DFT results

According to r²SCAN+rVV10, Ca3PCl3 in Pm-3m has a minimum optical vibrational frequency of 74 cm^-1 and a width of the negative-permittivity region between 30 and 330 cm⁻¹ of 83 cm^-1.
At the r²SCAN+rVV10 level, LiBF4 (lithium tetrafluoroborate) in Cmcm shows a minimum optical vibrational frequency of 113 cm^-1, a wavenumber of the highest vibrational mode at the Brillouin zone center with TO–LO splitting of 1216 cm^-1 and a total hyperbolic bandwidth of 424 cm^-1.
According to r²SCAN+rVV10, baddeleyite (zirconia) has a minimum optical vibrational frequency of 118 cm^-1 and a wavenumber of the highest vibrational mode at the Brillouin zone center with TO–LO splitting of 815 cm^-1.
At the r²SCAN+rVV10 level, sodium thallium selenide (NaTl3Se4) in Cccm shows a minimum optical vibrational frequency of 20 cm^-1, a wavenumber of the highest vibrational mode at the Brillouin zone center with TO–LO splitting of 200 cm^-1 and a ν(Na) for oscillation in unison with its own images of 89 cm^-1.